CdPbF6 (space group R-3) (on the lattice of ZnPbF6) was studied in r2SCAN meta-GGA, where its mean distance to the nearest neighbour equals 2.080 Å and its mean distance from the Cd site to its 6 nearest neighbours equals 2.196 Å.

Within PET-MAD-S 1.6 (machine-learned potential), HfAlC2 (space group P4/mmm) (remark: without LO-TO splitting) is found to have a top optical phonon of 716 cm-1.

NbVMn2 (space group Cmmm) was studied in r2SCAN meta-GGA, where its lattice constant a equals 4.178 Å, its lattice constant b equals 4.184 Å, its lattice constant c equals 5.924 Å, its density equals 8.135 g/cm³, its mean distance to the nearest neighbour equals 2.538 Å and its mean distance from Nb to its 14 nearest neighbours equals 2.759 Å.

Within DFT (PBEsol), CsVOCl4 (space group C2) (remark: doubtful) is found to have a mean electronic relative permittivity of 3.380 and a long-wavelength refractive index (mean over directions) of 1.838.